First-principles data

Ta$_9$Nb$_2$Pb [P4/nmm], no spin
functional: r2SCAN
volume: 19.1 Å³/atom

LiSrCaMg2AlN4 [P2/m]
functional: DD-RSH-CAM with spin-orbit coupling
computed band gap: 4.07 eV

Y$_4$Al$_3$Cr$_3$F$_{30}$ [R-3], (10-110) slab
functional: r2SCAN
length of the adsorbed CO's bond: 1.118 Å

Ta$_4$Ni$_2$Pt$_3$ [I4/mmm]
functional: r2SCAN
energy of formation: -0.49 eV/atom

Ti$_8$N$_{11}$ [C2/m]
functional: r2SCAN
volume: 10.9 Å³/atom

La$_2$Cu$_2$Ti$_3$O$_{10}$ [Cmce]
functional: HSE06
volume: 12.5 Å³/atom

MnCo$_{10}$Al$_9$ [P2$_1$/m]
functional: r2SCAN
remark: the magnetic order is undecided
largest atomic moment: 3.24 μB
magnetisation: 0.00 T
size of the spin polarisation at Fermi level: 0.00 %
lead of parallel spins over the best other order: -2 meV per magnetic atom

FeCo$_2$Ni [F-43m]
functional: r2SCAN
volume: 11.2 Å³/atom

Ti$_7$S$_8$ [Amm2]
functional: PBEsol
net moment: 0.00 μB/atom

YZrBi [I4/mmm]
functional: r2SCAN+rVV10
net moment: 0.00 μB/atom

Sc$_9$Al$_4$N$_6$ [C2/m]
functional: r2SCAN
energy of formation: -1.50 eV/atom

NaPd$_3$AsP$_5$ [C2/c]
functional: r2SCAN
energy of formation: -0.48 eV/atom